Calculated properties

According to PBE0-D3(BJ), the gas-phase reaction InCl3(PH3) → InCl3 + PH3 has an In-P bond distance to the departing ligand in the reactant complex of 2.703 Å, a sum of Wiberg-Mayer bond orders to the leaving ligand of 0.49, an inverse compliance constant of the breaking bond of 57 N/m, a sum of Bader atomic charges over the leaving ligand in the reactant of 0.20 e and a vertical electronic dissociation energy (unrelaxed fragments) of 99 kJ/mol.

According to PBE0-D3(BJ), the gas-phase reaction InBr3(PMe3) → InBr3 + PMe3 has an In-P bond distance to the departing ligand in the reactant complex of 2.586 Å, a sum of Wiberg-Mayer bond orders to the leaving ligand of 0.61, an inverse compliance constant of the breaking bond of 99 N/m, a sum of Bader atomic charges over the leaving ligand in the reactant of 0.32 e and a vertical electronic dissociation energy (unrelaxed fragments) of 194 kJ/mol.